Computed values

Experiment gives CdAl2S4 (I-4) a band gap of 4.2 eV (tetragonal, approximate). HSE06 gives thiogallate-type CdAl2S4 a calculated direct band gap of 4.09 eV and a calculated band gap including spin-orbit coupling of 4.03 eV.